Computed values

We ran HSE06 ΔSCF on r²SCAN+rVV10 geometries on a surface Si atom (bonded to 3 O, and to O of the adsorbate; 1.7 Å below the adsorbate-free surface's top heavy atom) beside reacted SO2 (inserted into a surface Si-O bond) on a-SiO2 with OH coverage of 4.1 nm⁻² (coverage 0.69 per nm²) (remark: its lab check passed, but had no case like this; one small patch, and a learned potential made the glass; the surface is metastable, as it has a lower form; other products may be lower) and found that its Si 2p3/2 XPS binding energy referred to the vacuum level of the surface before adsorption and calibrated to a single measured peak is 109.16 eV and its binding energy offset of the silicon 2p3/2 photoemission peak from the substrate's own peak is 0.24 eV.
When a surface Si atom (bonded to 3 Si, and to Al of the adsorbate; 0.1 Å below the adsorbate-free surface's top heavy atom; one of 2 alike) beside reacted AlMe3 (split into C2H6Al (on Si) and CH3 (on Si)) on bare Si(100) p(2×2) surface with tilted dimers (coverage 0.85 per nm²) is calculated with HSE06 ΔSCF on r²SCAN+rVV10 geometries (remark: its lab check passed, but had no case like this; other products may be lower), the Si 2p3/2 XPS binding energy referred to the vacuum level of the surface before adsorption and calibrated to a single measured peak is 103.69 eV and the binding energy offset of the silicon 2p3/2 photoemission peak from the substrate's own peak is -0.60 eV.
We ran PBEsol ΔSCF on r²SCAN+rVV10 geometries on a Si atom (bonded to 4 I) of intact adsorbed SiI4 on bare NiAl(110) (coverage 1.08 per nm²) (remark: its lab check passed, but had no case like this; at best metastable, as a reacted form is lower; a charge-transfer final state, so the main line may lie higher) and found that its Si 2p3/2 core-electron binding energy (CEBE) from E_F on a scale anchored to one measured line is 101.26 eV.
When a surface Si atom (bonded to 3 N, and to Si of the adsorbate; 1.4 Å below the adsorbate-free surface's top heavy atom) beside reacted SiF2 (turned into F2H2NSi (with NH2 from the slab, on Si)) on β-Si3N4 (0001) facet functionalized with NH2 at 6.0/nm² and NH at 6.0/nm² (coverage 0.67 per nm²) is calculated with HSE06 ΔSCF on r²SCAN+rVV10 geometries (remark: its lab check passed, but had no case like this; other products may be lower), the Si 2p3/2 XPS binding energy referred to the vacuum level of the surface before adsorption and calibrated to a single measured peak is 104.47 eV and the binding energy offset of the silicon 2p3/2 photoemission peak from the substrate's own peak is -0.21 eV.
We ran RPBE ΔSCF on r²SCAN+rVV10 geometries on a surface Si atom (bonded to 4 Ni and Si, and to F of the adsorbate; 0.2 Å above the adsorbate-free surface's top heavy atom) beside reacted SiF2 (split into FSi (on Ni and Si) and F (on Si)) on bare NiSi(010), in the setting Pnma, whose b is the shortest axis (coverage 0.89 per nm²) (remark: its lab check passed, but had no case like this; the thin slab distorts; the surface is metastable, as it has a lower form; other products may be lower) and found that its Si 2p3/2 core-electron binding energy (CEBE) from E_F on a scale anchored to one measured line is 100.20 eV and its binding energy offset of the silicon 2p3/2 photoemission peak from the substrate's own peak is 0.52 eV.
When a surface Si atom (bonded to 3 Co and 3 Si, and to O of the adsorbate; 0.1 Å below the adsorbate-free surface's top heavy atom) beside intact adsorbed MeOH on clean CoSi2(111) surface with Si–Co–Si trilayer termination (coverage 0.91 per nm²) is calculated with PBEsol ΔSCF on r²SCAN+rVV10 geometries (remark: its lab check passed, but had no case like this), the Si 2p3/2 core-electron binding energy (CEBE) from E_F on a scale anchored to one measured line is 99.76 eV and the binding energy offset of the silicon 2p3/2 photoemission peak from the substrate's own peak is 0.19 eV.
We ran r²SCAN ΔSCF on r²SCAN+rVV10 geometries on a Si atom (in C4H13N2Si; bonded to H and 2 N, and to O of the surface) of the adsorbed product of the step O-H* + SiH(NMe2)3 → O-SiH(NMe2)2* + HNMe2 on hydroxylated α-Al2O3(0001) slab carrying 15.3 bridging OH groups per square nanometer of surface (coverage 0.73 per nm²) (remark: its lab check passed, but had no case like this; the product may have lower forms) and found that its Si 2p3/2 XPS binding energy referred to the vacuum level of the surface before adsorption and calibrated to a single measured peak is 105.76 eV.
When a Si atom (in C3H9Si; bonded to 3 C, and to N of the surface) of the adsorbed product of the step N-H* + SiMe3(NMe2) → N-SiMe3* + HNMe2 on TiN(111), with a full layer of NH in the places of the next N (coverage 1.08 per nm²) is calculated with RPBE ΔSCF on r²SCAN+rVV10 geometries (remark: its lab check passed, but had no case like this; an idealized termination; the product may have lower forms; the hole is probably overscreened in this small cell), the Si 2p3/2 core-electron binding energy (CEBE) from E_F on a scale anchored to one measured line is 100.88 eV.
When a Si atom (in a molecule with no bond to the surface; bonded to N and 3 C; one of 2 alike) of intact adsorbed SiMe3(NHSiMe3) on a-InGaZnO4 with OH coverage of 6.9 nm⁻² (coverage 0.86 per nm²) is calculated with r²SCAN ΔSCF on r²SCAN+rVV10 geometries (remark: its lab check passed, but had no case like this; one small patch, and a learned potential made the glass; the surface is metastable, as it has a lower form), the Si 2p3/2 XPS binding energy referred to the vacuum level of the surface before adsorption and calibrated to a single measured peak is 105.45 eV.
We ran r²SCAN ΔSCF on r²SCAN+rVV10 geometries on a Si atom (bonded to H, and to 3 Mo of the surface) of intact adsorbed Si2H6 on bare Mo(110) (coverage 0.89 per nm²) (remark: its lab check passed, but had no case like this; partly dissociated, with a bond stretched by over 18%; at best metastable, as a reacted form is lower) and found that its Si 2p3/2 core-electron binding energy (CEBE) from E_F on a scale anchored to one measured line is 99.89 eV.
We ran PBEsol ΔSCF on r²SCAN+rVV10 geometries on a Si atom (in SiH; bonded to H, and to 3 Ru of the surface) of reacted SiH2 (split into SiH (on Ru) and H (on Ru)) on bare Ru(0001) (coverage 0.99 per nm²) (remark: its lab check passed, but had no case like this; other products may be lower) and found that its Si 2p3/2 core-electron binding energy (CEBE) from E_F on a scale anchored to one measured line is 98.95 eV.
We ran PBEsol ΔSCF on r²SCAN+rVV10 geometries on a Si atom (bonded to H and 3 N) of intact adsorbed SiH(NMe2)3 on hydroxyl-covered monoclinic HfO2(-111) with OH densities of 2.3 nm⁻² (terminal) and 2.3 nm⁻² (bridging) (coverage 0.76 per nm²) (remark: its lab check passed, but had no case like this) and found that its Si 2p3/2 XPS binding energy referred to the vacuum level of the surface before adsorption and calibrated to a single measured peak is 106.42 eV.
When a surface Si atom (bonded to H, Si and Ge, and to C of the adsorbate; level with the adsorbate-free surface's top heavy atom) beside reacted hexafluorobutadiene (inserted into a surface Ge-Si bond) on H/Si0.5Ge0.5(100)-(2×1) with two H per dimer, one on each atom (coverage 0.82 per nm²) is calculated with HSE06 ΔSCF on r²SCAN+rVV10 geometries (remark: its lab check passed, but had no case like this; one random arrangement of the alloy; other products may be lower), the Si 2p3/2 XPS binding energy referred to the vacuum level of the surface before adsorption and calibrated to a single measured peak is 104.59 eV and the binding energy offset of the silicon 2p3/2 photoemission peak from the substrate's own peak is 0.59 eV.
When a Si atom (in H9NSi3; bonded to 3 H and N) of reacted trisilylamine (rearranged) on pristine MgO(100) (coverage 0.71 per nm²) is calculated with r²SCAN ΔSCF on r²SCAN+rVV10 geometries (remark: its lab check passed, but had no case like this; other products may be lower), the Si 2p3/2 XPS binding energy referred to the vacuum level of the surface before adsorption and calibrated to a single measured peak is 105.09 eV.
When a Si atom (in C3H9Si; bonded to 3 C, and to 3 W of the surface) of reacted SiMe3Cl (split into C3H9Si (on W) and Cl (on W)) on W(110) (clean surface) (coverage 0.88 per nm²) is calculated with PBEsol ΔSCF on r²SCAN+rVV10 geometries (remark: its lab check passed, but had no case like this; other products may be lower), the Si 2p3/2 core-electron binding energy (CEBE) from E_F on a scale anchored to one measured line is 99.95 eV.
We ran r²SCAN ΔSCF on r²SCAN+rVV10 geometries on a surface Si atom (bonded to 3 C, and to O of the adsorbate; level with the adsorbate-free surface's top heavy atom) beside reacted N2O (split into N2 (with no bond to the surface) and OH (with H from the slab, on Si)) on (0001) face of SiC (4H polytype) in which every outermost silicon atom carries one hydrogen atom (coverage 1.02 per nm²) (remark: other products may be lower) and found that its Si 2p3/2 XPS binding energy referred to the vacuum level of the surface before adsorption and calibrated to a single measured peak is 106.00 eV, its binding energy offset of the silicon 2p3/2 photoemission peak from the substrate's own peak is 0.37 eV, its ΔBE_initial(Si 2p3/2) vs. substrate peak is -0.02 eV and its screening component of the substrate-referenced silicon 2p3/2 binding-energy shift is 0.39 eV.
We ran RPBE ΔSCF on r²SCAN+rVV10 geometries on a surface Si atom (bonded to Si and 4 Ti, and to Ta of the adsorbate; 0.1 Å below the adsorbate-free surface's top heavy atom; one of 2 alike) beside reacted TaCl5 (split into Cl4Ta (on Si and Ti) and Cl (on Ti)) on clean C54-TiSi2(001) (coverage 0.64 per nm²) (remark: its lab check passed, but had no case like this; the thin slab distorts; the surface is metastable, as it has a lower form; other products may be lower) and found that its Si 2p3/2 core-electron binding energy (CEBE) from E_F on a scale anchored to one measured line is 99.16 eV and its binding energy offset of the silicon 2p3/2 photoemission peak from the substrate's own peak is 0.08 eV.
We ran RPBE ΔSCF on r²SCAN+rVV10 geometries on a Si atom (bonded to 3 H and C, and to 2 Cu of the surface) of intact adsorbed SiH3Me on bare Cu(111) (coverage 1.14 per nm²) (remark: its lab check passed, but had no case like this) and found that its Si 2p3/2 core-electron binding energy (CEBE) from E_F on a scale anchored to one measured line is 100.19 eV.
When a Si atom (bonded to 2 H and 2 I) of intact adsorbed SiH2I2 on pristine RuAl(110) (coverage 1.00 per nm²) is calculated with r²SCAN ΔSCF on r²SCAN+rVV10 geometries (remark: its lab check passed, but had no case like this; at best metastable, as a reacted form is lower), the Si 2p3/2 core-electron binding energy (CEBE) from E_F on a scale anchored to one measured line is 101.15 eV.
We ran PBEsol ΔSCF on r²SCAN+rVV10 geometries on a Si atom (bonded to H, 2 O and C) of gaseous diethoxy(methyl)silane (SiHMe(OEt)2) (isolated molecule) and found that its Si 2p3/2 binding energy (referenced to the vacuum level, calibrated to one measured line) is 106.90 eV and its Si 2p3/2 core-level shift with respect to Si bound to 4 H atoms in gaseous SiH4 is -0.20 eV.